First-principles data

Formula  Space group  Case  Method  Remark  Result
Sc3In2N5  No. 71  Sn on the Sc site (SnSc) (site 1 of 2), 1 in 9  DFT (LDA)  -  lattice constant a 3.198 Å; lattice constant b 4.532 Å; lattice constant c 15.96 Å; mean distance from the doped site to its 6 nearest neighbours 2.222 Å; change in volume per atom 0.695 %
defect chalcopyrite CdGa2Te4  I-4  Cu substituting for Cd, 1 in 5  DFT-PBE  -  lattice constant a 6.183 Å; lattice constant c 12.00 Å; mean distance from the doped site to its 4 nearest neighbours 2.609 Å; change in volume per atom -2.241 %
GeBi2Te4  No. 166  2D form, 2 layers  r2SCAN+rVV10  -  cleavage energy 0.3 J/m²
anhydrous lithium hydroxide (LiOH)  No. 129  2D form, 4 layers  HSE06+D4  -  theoretical band gap 5.3 eV
K4ZnCSe  No. 160  -  MACE-MPA-0 (machine-learned potential)  -  volume 32 Å³ per atom
GaAlAsSb  Cm  (010) surface, 6.3 Å film  HSE06@PBE  -  theoretical smallest direct gap 1.222 eV
In2GaSb3  No. 44  (010)-oriented surface, 6.9 Å film  DFT-PBE  -  ionization potential 4.5 eV
PdCuSn2  No. 58  (010)-oriented surface, 10.6 Å film  DFT-PBEsol  doubtful  density of states within about 0.2 eV of the Fermi level 0.507 states/eV per atom